First-principles data

LDA gives an isolated sheet of VS2 (bilayer, 0° twist, S atop V) a workfunction of 5.75 eV.
r2SCAN+rVV10 predicts that LaYNi2C4 [Pmm2] ((2+2) SL) has an average volume per atom of 12.9 Å3/atom.
PBEsol predicts that SnPbGe2P2As2 [Cm] ((2+2) SL) has a calculated density of 6.654 g cm⁻³, an average nearest-neighbor distance ⟨d_NN⟩ of 2.555 Å, a length of lattice vector a of 7.040 Å, a b of 3.749 Å, a cell length c of 25.93 Å and a lattice angle β of the conventional cell of 95.08 deg.
r2SCAN predicts that Ti4Si2PbGe [Pmmm] (1 + 1 superlattice) has a calculated band-gap energy of 0.00 eV.
r2SCAN predicts that CuAu-ordered Ga2AsP [P-4m2] (1 + 1 superlattice) has a calculated density of 4.747 g cm⁻³, an average nearest-neighbor distance ⟨d_NN⟩ of 2.393 Å, a length of lattice vector a of 3.929 Å, a cell length c of 5.559 Å, an average distance between P and its 4 nearest neighbours of 2.379 Å and an average distance between As and its 4 nearest neighbours of 2.434 Å.
LDA gives an isolated sheet of NiSO (remark: doubtful: it includes the strain energy of another functional's geometry) a ΔH_f of -0.50 eV per atom.
SevenNet-0 (machine-learned potential) gives ordered Hg0.5Zn0.5Se0.25S0.25Te0.5 [P3m1] ((2+2) SL) a ΔH_f of -0.37 eV per atom.
PBE0@PBE gives an isolated sheet of ordered In0.5Ga0.5Se (double layer, interlayer rotation 180°, Se–Se eclipsed across the interface) a calculated direct band gap of 2.621 eV.
RPBE gives Y2TaNbO8 [P-1] (2 + 2 superlattice) a directional harmonic mean hole mass ⟨1/m_h*⟩⁻¹ of 1.868 m_e.
PET-OMat-S (machine-learned potential) predicts that ordered Sn0.25Ge0.75Se0.5S0.5 [Pm] ((1+1) SL) has an average volume per atom of 24.1 Å3/atom.
PET-OMat-S (machine-learned potential) predicts that ZrNbCN [P4/mmm] (1 + 1 superlattice) has a ΔH_f of -1.12 eV per atom.
PBEsol gives LaScTaNbO8 [Cm] ((2+2) SL) a ΔH_f of -3.15 eV per atom.
r2SCAN predicts that an isolated sheet of SnSb2Te4 (2L, θ = 180°, Te atop Sb) (remark: doubtful) has a CBM depth below vacuum of 4.22 eV.
PBEsol predicts that HfTiMo2CN3 [P3m1] ((1+1) SL) has an average volume per atom of 10.3 Å3/atom.
PBE+D3(BJ) gives an isolated sheet of Sb2SeTe2 (bilayer, 0° twist, Te atop Se) (remark: doubtful) a valence band maximum below the vacuum level of 5.28 eV.
WC gives NbMoNi6 [P2_1/m] ((2+2) SL) a D(E) averaged from about 0.4 eV below to about 0.4 eV above E_F of 0.783 states/eV per atom.
MACE-MPA-0 (machine-learned potential) gives ScInGa2O6 [P-3m1] (1 + 1 superlattice) a ΔH_f of -2.36 eV per atom.
SevenNet-l3i5+D3(BJ) (machine-learned potential) gives otavite (CdCO3) a ΔH_f of -1.39 eV per atom. In the lab, CdCO3 (R-3c) shows a formation enthalpy of -751 kJ/mol (298 K).
rev-vdW-DF2 gives a sheet of MoS2 (two layers, parallel, S over a hollow) (remark: doubtful) a CBM depth below vacuum of 4.38 eV.
PET-OMat-S (machine-learned potential) gives ordered Hg0.5Zn0.5Se0.5Te0.5 [R3m] a ΔH_f of -0.36 eV per atom.
PET-OMAD-S (machine-learned potential) predicts that Ta3Sb [Pm-3n] has a ΔH_f of -0.15 eV per atom.
optB88-vdW gives an isolated sheet of WS2 (bilayer, 0° twist, S atop W) a bilayer E_bind per unit area of 0.430 J m⁻².
PET-OMat-S (machine-learned potential) predicts that Mn6AgZnN2 [P4/mmm] has a ΔH_f of -0.21 eV per atom.
MEAM (force field) predicts that MnFeCoNi2 [Pm] ((1+1) SL) has a bulk modulus of 180 GPa.
PBEsol gives RbAgY2F8 [P2_1/m] ((2+2) SL) an average volume per atom of 15.5 Å3/atom.
r2SCAN+SOC gives TaNbCN [Pmm2] ((3+3) SL) a D(E) averaged from about 0.4 eV below to about 0.4 eV above E_F of 0.512 states/eV per atom.
SCAN predicts that an isolated sheet of ordered In0.5Ga0.5S (2L, θ = 180°, S atop Ga) (remark: doubtful) has a valence band maximum below the vacuum level of 5.89 eV.
r2SCAN gives antifluorite Na2Se a length of lattice vector a of 6.770 Å, a calculated density of 2.674 g cm⁻³, an average nearest-neighbor distance ⟨d_NN⟩ of 2.932 Å and an average distance between Na and its 4 nearest neighbours of 2.932 Å. In experiments on it, a = 6.81 Å (fluorite, X-ray diffraction) and the density is 2.58 g/cm³ (CaF2 type).
LDA gives ordered GaP0.5Sb0.5 [R3m] a ΔH_f of -0.21 eV per atom.
vdW-DF-cx predicts that an isolated sheet of TiS2 (bilayer, 0° twist, S atop Ti) (remark: doubtful) has a D(E) averaged from about 0.2 eV below to about 0.2 eV above E_F of 0.136 states/eV per atom.
r2SCAN predicts that cubic LaAlO3 has a CBM effective mass of 0.56 m_e.
PBE predicts that Ba3SrSb2 [Immm] has a calculated density of 4.793 g cm⁻³, an average nearest-neighbor distance ⟨d_NN⟩ of 3.556 Å, a length of lattice vector a of 5.224 Å, a b of 5.277 Å, a cell length c of 18.68 Å and an average distance between Sb and its 9 nearest neighbours of 3.688 Å.